Calculated properties

compound  case  theory  remark  result
a free-standing (110) film of 6 cation layers cut from tetragonal (P42/nmc) ZrO2  indexed on a 3.6 × 3.6 × 5.2 Å cell, with 2 H2O taken up on each face per 26 Å² cell  r2SCAN on r2SCAN+rVV10 geometries  the same calculation in r2SCAN+rVV10 missed its lab check; the bare film is only metastable  energy change from the bare film (per H2O taken up, negative if favorable) -1.758 eV
a free-standing (001) film of 6 cation layers cut from tetragonal (P42/nmc) Hf0.5Zr0.5O2  indexed on a 3.6 × 3.6 × 5.2 Å cell, Hf and Zr in alternate planes, with 1 × (O added as a peroxide) on each face per 26 Å² cell  r2SCAN+rVV10  not checked against measurements; the bare film is only metastable; it may have no barrier to the lower form; only metastable  energy change from the bare film (per O added as a peroxide, taking up O2, negative if favorable) -0.072 eV; change in ionisation energy from the bare film (from the bulk band edge, mean of both faces) -0.02 eV
freestanding (101)-oriented HfO2 thin film 6 cation layers thick, cut from the ferroelectric orthorhombic Pca2_1 phase  polar axis c, with 3 H2O taken up on each face and 1 × (H⁺ taken off on the positive face and H⁺ added on the negative face) per 36 Å² cell  PBEsol on r2SCAN+rVV10 geometries  not checked against measurements; the bare film is only metastable  energy change from the bare film (per cell, taking up H2O, negative if favorable) -9.757 eV
free-standing θ-Al2O3(001) slab (C2/m) with 6 cation layers  indexed on a 11.8 × 2.9 × 5.6 Å cell, 2×1 cell, with 2 H2O taken up on each face per 34 Å² cell  PBEsol on r2SCAN+rVV10 geometries  the same calculation in r2SCAN+rVV10 missed its lab check  energy change from the bare film (per H2O taken up, negative if favorable) -2.311 eV